First-principles data

crystal & space group & system & functional & remark & result \\
\hline
W3ReSe4Te4 & Imm2 & - & MS-B86bl & doubtful: it includes the strain energy of another functional's geometry & heat of formation -0.2 eV per atom \\
LiNbO3-type ZnSnO$_3$ & R3c & Pd atom occupying a Zn lattice site, 1 of 8 replaced & PET-OMat-S (machine-learned potential) & - & ΔE$_{sub}$ 3.4 eV \\
cubic intermetallic CaPtPdIn & F$\bar{4}$3m & (110) slab, 4.7 Å thin film & rev-vdW-DF2 & - & WF 3.2 eV \\
rhombohedral P1 S2 Ti2 & R$\bar{3}$m & nanosheet, 3L & rVV10 & - & density of electronic states g(E) within roughly 0.2 eV on either side of the Fermi level 0.512 states/eV per atom \\